Al8Fe4Y (No. 139) by LDA => GBT spin-spiral twist rate 0 ° per nm